{"compound": "monoclinic CdSrB8O14", "space_group": "Pm, #6", "method": "DFT-r2SCAN", "formation energy [eV/atom]": -2.60}
{"compound": "cubic iron", "space_group": "Im-3m, #229", "system": "no spin", "method": "DFT-r2SCAN", "formation energy [eV/atom]": 1.06}
{"compound": "monoclinic Al3Be2Mg2Cu2LiS10", "space_group": "P21, #4", "method": "DFT-r2SCAN", "formation energy [eV/atom]": -1.24}
{"compound": "orthorhombic tantalum oxyphosphate", "space_group": "Pna21, #33", "method": "DFT-r2SCAN", "formation energy [eV/atom]": -2.81}